Computed values

According to PW6B95-D3(BJ)//ωB97X-D3(BJ), the vapor-phase abstraction reaction of (ethylcyclopentadienyl)dicarbonylrhodium with CH3 to Rh(cyclo[C(CH2CH2)CHCHCHCH])(CO)2 + CH4 (remark: the same calculation in ωB97M-V missed its lab check on activation energies) has an enthalpy of the doublet transition state relative to the separated reactants at 298 K of 43.9 kJ/mol.
According to CCSD(T)//ωB97X-D3(BJ), the gas-phase protolysis Pt(CH2CHCH2)2 + HBr → Pt(CH2CHCH2)Br + CH3CHCH2 (remark: the same calculation in ωB97M-V missed its lab check on activation energies; its basis overbinds saddles with such heavy atoms, so the barrier is probably too low) has an activation enthalpy at 298 K relative to the separated reactants on the singlet surface of 58.5 kJ/mol.
According to ωB97M-V//ωB97X-D3(BJ), the gas-phase protolysis Ru(CH2CHCH2)2(cod) + CH3OH → Ru(CH2CHCH2)(CH3O)(cod) + CH3CHCH2 (cod: 1,5-cyclooctadiene) (remark: this method missed its lab check on activation energies) has an activation enthalpy at 298 K relative to the separated reactants on the singlet surface of 85.7 kJ/mol.
According to PBE0-D3(BJ)//ωB97X-D3(BJ), the oxidative addition of CH3OH to Rh(hfac)(CO) in the gas phase, giving RhH(CH3O)(hfac)(CO) (hfac: hexafluoroacetylacetonate) (remark: the same calculation in ωB97M-V missed its lab check on activation energies) has an activation enthalpy at 298 K relative to the separated reactants on the singlet surface of 6.7 kJ/mol.